Calculated properties

* the reaction cyclo[C(CH2CH3)CH2CH2CH2CH2CH]* → cyclo[C(CH2CH3)CH2CH2CH2CHCH]* + H* on Ru(10-11): harmonic transition-state theory on RPBE//rev-vdW-DF2 (remark: the reactant is unbound in this method, so this means little) log10 of the forward rate constant in s⁻¹ (200 °C) 11.0, log10 of the forward rate constant in s⁻¹ (300 °C) 11.4, log10 of the forward rate constant in s⁻¹ (400 °C) 11.6
* diffusion of the Si self-interstitial along the (113) twin boundary in C54 TiSi2, a shortest, c longest: PBEsol (remark: not checked against measurements; may depend on the cell's width) segregation energy from the same defect in bulk TiSi2 (negative if bound) -1.86 eV
* SiF<sub>2</sub>/β-Si<sub>3</sub>N<sub>4</sub>(0001) adsorption system with site densities of 6.0 per nm² for NH<sub>2</sub> and 6.0 per nm² for NH, intact molecule, surface coverage 0.67 nm^-2: rev-vdW-DF2//r2SCAN+rVV10 (remark: not checked against measurements; at best metastable, as a reacted form is lower in r2SCAN+rVV10) adsorption energy (negative if bound) -1.09 eV
* amorphous oxide of In and Ga in the atomic ratio 2:1, O atom (bonded to 3 In at 2.05 to 2.12 Å), quenched, defect-free, sample ID 2: LAK on r2SCAN geometries (remark: such values missed their lab check; a learned potential made the glass) quadrupole coupling C_Q of ¹⁷O 4.74 MHz
* gaseous GeMe2(iPr), name: isopropyldimethylgermanium: ωB97X-D3(BJ) shortest Ge-C distance (center to ligand) 1.966 Å, longest Ge-C distance (center to ligand) 1.981 Å, smallest C-Ge-C angle 109 degrees, largest C-Ge-C angle 110 degrees
* underdense amorphous InGaZnO<sub>4</sub> of density 5.53 g/cm³, In atom (bonded to 6 O at 2.14 to 2.29 Å), quenched, defect-free, sample ID 6: HSE06 on r2SCAN geometries (remark: such values missed their lab check, which had only other elements; a learned potential made the glass) quadrupole coupling C_Q of ¹¹⁵In 178 MHz
* amorphous In-Zn oxide (In:Zn = 1:3), Zn atom (with a share of the trapped electrons; neighbours O at 1.85, 1.89 and 2.04 Å; nearest metal Zn at 2.61 Å; 1.92 Å from the defect) at an O vacancy (charge 0; the missing O was bonded to 1 In and 3 Zn; nearest metals Zn at 1.7 Å, In at 1.9 Å, Zn at 1.9 Å, Zn at 2.2 Å and Zn at 3.0 Å): r²SCAN (remark: such values missed their lab check; a learned potential made the glass; it may ionize in a larger cell; the sign means little, as η is near 1) quadrupole coupling C_Q of ⁶⁷Zn 38.4 MHz, field-gradient asymmetry η 0.98
* an extra Cu atom in amorphous Ru50Ti50, relaxed from the largest voids, mean over sites: PBEsol on r2SCAN geometries (remark: the same calculation in r2SCAN missed its lab check; a learned potential made the glass; some hops don't start from their lowest state; the glass settled further at some sites; single hops understate the barrier to diffusion) barrier of the easiest single hop 0.97 eV
* amorphous In-Ga-Zn oxide (In:Ga:Zn = 1:3:6), Zn atom (bonded to 4 O at 1.92 to 2.02 Å), defect-free, quenched sample 2: r2SCAN with semicore states (remark: such values missed their lab check; a learned potential made the glass; the sign means little, as η is near 1) quadrupole coupling C_Q of ⁶⁷Zn -17.4 MHz
* bare monoclinic ZrO2(-111), Zr atom (in C6H18N3Zr; bonded to 3 N, and to 3 O of the surface) of reacted Zr(NMe2)4 (split into C6H18N3Zr (on O and Zr) and C2H6N (on Zr)), coverage 0.75 per nm²: PBEsol ΔSCF on r2SCAN+rVV10 geometries (remark: its lab check passed, but had no case like this; its calibration, in a metal, may not carry over; other products may be lower; less sure for a transition metal in a compound) core-level Zr 3d5/2 binding energy (from the vacuum level of the adsorbate-free surface, calibrated to one measured line) 185.86 eV
* [Cu(C<sub>2</sub>H<sub>4</sub>NO<sub>2</sub>)(H<sub>2</sub>O)<sub>3</sub>]⁺ in aqueous solution, square pyramidal, doublet, ligand bound by 1 O on N and 1 carbonyl O, protonated at amide N; ligand, in any protonation state: acetohydroxamate: ωB97M-V/SMD//B3LYP-D4 with no outer waters intrinsic atomic orbital charge on Cu 1.43 e, intrinsic atomic orbital charge on the acetohydroxamate ligand -0.66 e, mean intrinsic atomic orbital charge per water ligand 0.08 e, intrinsic atomic orbital charge on the most positive H 0.443 e, spin population on Cu 0.74
* the gas-phase abstraction RhH(CO)4 + CH3 → Rh(CO)4 + CH4: PW6B95-D3(BJ)//ωB97X-D3(BJ) (remark: the same calculation in ωB97M-V missed its lab check on activation energies) activation enthalpy at 298 K (from separated reactants, doublet path) -3.4 kJ/mol
* atomic H adsorbed on Mo(110) precovered with 4.5 N(CH3)2 per nm², 1.12 nm² cell: rev-vdW-DF2 (remark: this method missed its lab check on clean surfaces) formation energy (against H2(g)) -0.71 eV, change in adsorption energy from the clean surface (positive if weaker) 0.00 eV
* the gas-phase dissociative electron attachment e⁻ + InHMe2 → InMe2 + H⁻: ωB97M-V//ωB97X-D3(BJ) (remark: not checked against measurements) thermochemical threshold energy at 0 K 2.29 eV
* single-silanol-terminated (101) surface of α-cristobalite SiO<sub>2</sub> with a hydroxyl density of 4.9 nm⁻², etch step (*O)SiF3 + PF5(g) → *OPF4 + SiF4(g) (PF5 breaking the last Si-O back bond; once the site has reacted with 2 HF), periodic slab with a lateral area of 1.63 nm²: HSE06-D3(BJ)//r2SCAN+rVV10 with a ωB97M-V cluster correction (remark: r2SCAN+rVV10 missed its lab check on barriers) activation barrier (from the adsorbed state) 1.80 eV, transition-state energy (relative to the separated reactants) 1.46 eV, reverse barrier (from the adsorbed products) 1.85 eV, overall barrier (largest rise from any state to a later one, desorption included) 1.80 eV
* the reaction CH2OH* → CHOH* + H* on Si-terminated Mo5Si3(110): RPBE//rev-vdW-DF2 (remark: the barrier may be too low, as DFT didn't follow the whole path) activation barrier from the adsorbed reactant 0.56 eV
* Al3Zr [I4/mmm], Ti on Al's site, the 4c Al site, D023 structure: r²SCAN (remark: it's magnetic in only some functionals) relaxation volume (200-site supercell) 5.9 Å³, distance from the defect atom to the nearest Al atom 2.81 Å, Bader charge of the Ti defect atom 0.81 e, local magnetic moment of the Ti defect atom along the cell's 1.04 μB
* otherwise H-passivated Si(001)-2×1 surface with non-rebonded SB steps, reaction Br* + H* → HBr(g) (recombinative desorption) at two neighbouring atoms of a step's edge (Ge-Br and Ge-H), 4.73 nm² slab cell: HSE06-D3(BJ)//r2SCAN+rVV10 (remark: not checked against measurements; a state with two lone dangling bonds may have a lower, spin-polarized form; its electronic state is in doubt) reaction energy (to the separated products) 2.64 eV, desorption energy of the gaseous product 0.23 eV
* Pt<sub>7</sub>Cu [Fm-3m, cubic]: r2SCAN + Boltzmann transport (remark: this method missed its lab check) electron mean free path at 295 K, as ρλ over the phonon-limited resistivity 5.11 nm, current-weighted electron mean free path at 295 K 6.55 nm
* zinc-blende InAs [F-43m], Au on In's site, with the pure elements as reservoirs: rev-vdW-DF2 with HSE06 band edges (remark: not checked against measurements) formation energy with Fermi level in mid gap 2.03 eV, most stable charge with Fermi level in mid gap 0.00 e
* Al<sub>3</sub>Sc [Pm-3m, cubic], He interstitial (He<sub>i</sub>), p(He) = 1 bar, compound formation neglected: RPBE on rescaled r2SCAN geometries (remark: not checked against measurements) log10 of the solubility in He atoms per host atom (100 °C) -47.5, log10 of the solubility in He atoms per host atom (400 °C) -29.4, log10 of the solubility in He atoms per host atom (800 °C) -21.0
* Mo<sub>3</sub>Si [Pm-3n, cubic], B-on-Si substitution (B<sub>Si</sub>): r²SCAN relaxation volume (216-site supercell) -5.2 Å³, distance from the defect atom to the nearest Mo atom 2.69 Å, Bader charge of the B defect atom -0.84 e
* BHN(C(CH<sub>3</sub>)(NCH(CH<sub>3</sub>)<sub>2</sub>))(CH(CH<sub>3</sub>)<sub>2</sub>)* → BN(C(CH<sub>3</sub>)(NCH(CH<sub>3</sub>)<sub>2</sub>))(CH(CH<sub>3</sub>)<sub>2</sub>)* + H* on Cu(111): rev-vdW-DF2 (remark: not checked against measurements) reaction energy (each species adsorbed separately) -0.02 eV
* interstitial-type H defect near the boundary of non-crystalline HfO<sub>2</sub> on non-crystalline In<sub>2</sub>O<sub>3</sub>, depth of 6.8 Å in amorphous In<sub>2</sub>O<sub>3</sub> from interface 2, 1 O neighbor(s) in charge state +1, 2 In neighbor(s) in charge state -1: TASK (remark: one site in one model; one charge is only metastable; not converged with the cell's size; the same calculation in HSE06 missed its lab check) transition level above valence band of amorphous In2O3 (+1/0) 5.72 eV
* PF<sub>3</sub>* → PF<sub>2</sub>* + F* on Rh(211): harmonic transition-state theory on RPBE//rev-vdW-DF2 log10 of the forward rate constant in s⁻¹ (200 °C) 1.6, log10 of the forward rate constant in s⁻¹ (300 °C) 3.5, log10 of the forward rate constant in s⁻¹ (400 °C) 4.9, log10 of the backward rate constant in s⁻¹ (300 °C, per site at unit coverages) 3.0, log10 of the reaction probability per collision from the gas (300 °C) -1.7
* AlCl3 adsorbed on bare β-Ga2O3(010), coverage 0.73 per nm², intact: r2SCAN+rVV10 (remark: the surface is metastable, as it has a lower form; at best metastable, as a reacted form is lower in r2SCAN+rVV10) shortest bond from adsorbate Cl to surface Ga 2.33 Å, shortest bond from adsorbate Al to surface O 1.82 Å, largest change in Al-Cl bond length on adsorption 0.282 Å
* a-C:H with 36 at.% H (modeled as C<sub>96</sub>H<sub>54</sub>), one Cl2 molecule: PBE0-D3(BJ) on r2SCAN+rVV10 geometries (remark: not checked against measurements; the glass is a bond-switching model; for the intact gas, which may also react with the glass) solution energy at the lowest site (from the free gas, negative if bound, median over 5 cells) 1.69 eV
* defect complex V_O + 2 F near the heterointerface of an amorphous HfO<sub>2</sub> film on amorphous InGaZnO<sub>4</sub>, 0.0 Å from interface 1 on the amorphous HfO<sub>2</sub> side: r²SCAN (remark: one site in one model; includes a wider rearrangement of the stack; not checked against measurements) binding energy (positive if bound) relative to 2 free F atoms (charge +1 before and after) 9.74 eV, binding energy (positive if bound) relative to 2 free F atoms (charge 0 before and after) 9.88 eV
* aqueous oxidation of the Si-Si bond of SiH-Si across the dimer of a nine-atom cage cut from Si(100) and capped with H (a cluster model of silicon) by HO2⁻, 3 extra explicit H2O, [etchant] = 1 M, multistep oxidation, not the lowest path found: ωB97M-V/C-PCM//B3LYP-D4 (remark: this method missed its lab check) Gibbs energy barrier at 25 °C (largest rise from the reactants or any minimum reached first) 40.6 kJ/mol
* product complex of the gas-phase ligand exchange NbCl5 + Al(N(CH3)2)3 → Nb(N(CH3)2)Cl4 + Al(N(CH3)2)2Cl, in the singlet electronic state: ωB97X-D3(BJ) Nb-Cl distance (bond that the reaction breaks) 2.57 Å, Nb-Cl Mayer bond order (bond that the reaction breaks) 0.63, Al-N distance (bond that the reaction breaks) 3.60 Å, Al-N Mayer bond order (bond that the reaction breaks) 0.00, Nb-N distance (bond that the reaction forms) 1.94 Å, Nb-N Mayer bond order (bond that the reaction forms) 1.24
* a-Al<sub>2</sub>O<sub>3</sub> with a surface OH coverage of 7.2 per nm², tetrakis(dimethylamido)hafnium adsorbed on a full inhibitor layer of acetic acid (bound by AcOH + OH* → C2H3O2* + H2O; 5.4 per nm²), less one molecule per cell,, lateral cell area: 1.11 nm²: transition-state theory on optB88-vdW//r2SCAN+rVV10 (remark: not checked against measurements; one patch of a glass that a learned potential made; the reference layer relaxed to a lower form; the slab has a lower form; with estimated vibrations) log10 of the rate constant of molecular desorption in s⁻¹ (150 °C) 9.6, log10 of the rate constant of molecular desorption in s⁻¹ (250 °C) 12.1
* amorphous In-Ga-Zn oxide (In:Ga:Zn = 1:1:4), Zn atom (bonded to 4 O; 3.88 Å from the defect) at interstitial H (charge -1; as H on metal; nearest metals Zn at 1.7 Å, Zn at 1.7 Å, In at 2.8 Å, Ga at 3.0 Å and Zn at 3.4 Å): HSE06 on r2SCAN geometries (remark: such values missed their lab check; a learned potential made the glass; usually not the lowest form at this charge; the sign means little, as η is near 1) quadrupole coupling C_Q of ⁶⁷Zn 20.4 MHz